Calculated properties

When CoIrGe2 (space group P2_1, monoclinic) (+1.6% uniaxial strain along [001]) is calculated with mBEEF, the density of states within about 0.2 eV of the Fermi level is 0.323 states/eV per atom.